At the AM05+U+SOC level, NiC2N2SeS (space group Cm) (remark: doubtful: it includes the strain energy of another functional's geometry) shows an enthalpy of mixing ΔH_mix from the C2/m end members NiC2N2S2 and NiC2N2Se2 of 2.424 meV/atom.